Simulation summary

r²SCAN predicts that Ge substituting for Si at the type-B CoSi2(111)/Si(111) interface (1.95×10¹⁴/cm²) (remark: the contact is strongly strained; an idealized interface; this method failed its lab check) has an energy relative to the main interface site (in place of Si, in the interior of CoSi2) of 0.69 eV.